Computed values

scalar-relativistic CCSD(T) predicts that an isolated pair of neutral B and Ti atoms (lowest electronic state found, relative to the separate atoms) (remark: not checked against measurements) has an interaction energy at a separation of 0.8 Å of 57.60 eV, an interaction energy at a separation of 0.9 Å of 33.01 eV, an interaction energy at a separation of 1.1 Å of 11.13 eV, an interaction energy at a separation of 1.2 Å of 6.244 eV, an interaction energy at a separation of 1.3 Å of 3.232 eV and an interaction energy at a separation of 1.4 Å of 1.348 eV. LC-ωPBE-D3(BJ)/SMD//B3LYP-D4 gives the H3PO4-facilitated splitting of the Si–N linkage of Si(NH2)2F-N(SiH3)2 (a molecular model of silicon nitride) by water in aqueous media (associative attack at 1 molar etchant, with 3 more water molecules included explicitly) (remark: this method missed its lab check) a relative free energy of the product complex (PC) at 25 °C, with the sum of the isolated reactants set to zero of -85.2 kJ mol⁻¹. HSE06-D3(BJ) on r2SCAN+rVV10 geometries gives one CO molecule on free-standing monolayer h-BN with a triangular nine-atom hole (six B and three N) whose 9 rim atoms each carry one H (in its well within the opening) a computed Γ-point band gap (96-atom sheet supercell) of 4.44 eV. rev-vdW-DF2//r2SCAN+rVV10 predicts that the reaction Ru(PhEt)(Et-chd·H)* + H2 → RuH(PhEt)* + Et-chd·H2 on Cu2O(100) with 5.6 bridging OH per nm² (a model of copper's native oxide), carrying the product of O-H* + Ru(PhEt)(Et-chd) → O-Ru(PhEt)(Et-chd·H)* (surface cell area 1.43 nm²) (remark: not checked against measurements) has a reaction energy between isolated reactants and isolated products of -0.80 eV. DFT-r2SCAN gives interstitial H (H_i) diffusion in dititanium nitride (Ti2N) (space group P4_2/mnm) (H at the maximum of the energy profile for [001] diffusion, neighboring 6 Ti) a lower local-mode energy ħω_⊥ of hydrogen transverse to the path (frozen host) of 70 meV and an upper local-mode energy ħω_⊥ of hydrogen transverse to the path (frozen host) of 211 meV. r2SCAN+rVV10 gives the band of the Mo-N stretch of N bonded to Mo and Si (mixed with the twist of NH2 bonded to two Si; Si-N stretch of N bonded to Mo and Si; one mode per cell) at the reacting site before the step N-MoF5* + N2H4 → N-MoF4(NHNH2)* + HF (earlier: MoF6 binds at N-H and loses F as HF; one surface proton had also moved) on β-Si3N4(0001) covered with NH2 (6.0 nm⁻²) and NH (6.0 nm⁻²) (1.5 nm² surface cell) (remark: such values missed their lab check in r2SCAN+rVV10) a harmonic vibrational wavenumber ν̃ of 1105 cm⁻¹. ωB97M-V//ωB97X-D3(BJ) gives the gas-phase ion-pair formation e⁻ + MoO2(Me-amd) → MoO(Me-amd)⁺ + O⁻ + e⁻ (Me-amd: N,N'-dimethylacetamidinato) (remark: not checked against measurements) a 0 K thermochemical limit for the reaction of 11.50 eV. r2SCAN+rVV10//rev-vdW-DF2 predicts that CF3CHO adsorbed on the Rh(211) surface (remark: the same calculation in rev-vdW-DF2 missed its lab check on binding energies; the slab's lower magnetic state isn't used) has a harmonic Gibbs free energy of adsorption at 10 Pa and 200 °C of -0.53 eV, a harmonic Gibbs free energy of adsorption at 10 Pa and 300 °C of -0.26 eV and a harmonic Gibbs free energy of adsorption at 10 Pa and 400 °C of 0.01 eV.